Compound  Symmetry  Theory  ion-clamped dielectric constant (r²SCAN)
cubic TlPF6  Pa-3  r2SCAN meta-GGA  2.20
tetragonal PbBiO2Br  P4/mmm  r2SCAN meta-GGA  5.83